Computed values

We ran r2SCAN+rVV10//rev-vdW-DF2 on the elementary step Rh(CH$_2$CHCH$_2$)(CO)$_2$* → Rh(CH$_2$CHCH$_2$)(CO)* + CO* over the Al/Rh termination of RhAl(110) after deposition of 15.8 Al atoms per nm² (supercell area of 1.01 nm²) (remark: the same calculation in rev-vdW-DF2 missed its lab check on clean surfaces' barriers; the surface itself rearranges; it binds differently on the clean surface) and found that its coverage-induced shift of the transition-state energy from its clean-surface value, both relative to the gas phase is 1.68 eV. We ran optB88-vdW//rev-vdW-DF2 on the reaction of adsorbed MoCl$_5$ with adsorbed Si to give adsorbed MoCl$_4$ and adsorbed SiCl on Mo(321) pre-covered with 5.4 Si atoms per nm² (supercell area of 1.11 nm²) (remark: the same calculation in rev-vdW-DF2 missed its lab check on clean surfaces' barriers; the clean surface was searched harder than the layer; the clean surface's value is doubtful; the top lies below the separated reactants or products) and found that its coverage-induced shift of the transition-state energy from its clean-surface value, both relative to the gas phase is 1.74 eV. When the reaction SiF4* → SiF3* + F* on Si-terminated IrSi(011) (axes b < a < c) precovered with 15.3 Si per nm² (1.57 nm² cell) is calculated with r2SCAN+rVV10//rev-vdW-DF2 (remark: the same calculation in rev-vdW-DF2 missed its lab check on clean surfaces' barriers; the surface itself rearranges; the layer is metastable; DFT didn't follow the whole path; it binds differently on the clean surface), the coverage-induced shift of the transition-state energy from its clean-surface value, both relative to the gas phase is 0.22 eV. We ran rev-vdW-DF2 on the Al(CH$_3$)$_3$* → Al(CH$_3$)$_2$* + CH$_3$* step on Al-terminated Al$_3$Ta(110) already holding 8.6 CH$_3$O* per nm² (supercell area of 1.4 nm²) (remark: this method missed its lab check on clean surfaces' barriers; the layer has a lower arrangement that the search missed; the saddle has no imaginary mode on a rigid slab; the surface itself rearranges; the layer rearranges into a higher form than its reference, and a lower one may exist; the clean surface was searched harder than the layer; getting through the layer probably has a higher barrier; it binds differently on the clean surface; the clean surface's value is doubtful) and found that its coverage-induced shift of the transition-state energy from its clean-surface value, both relative to the gas phase is 2.47 eV.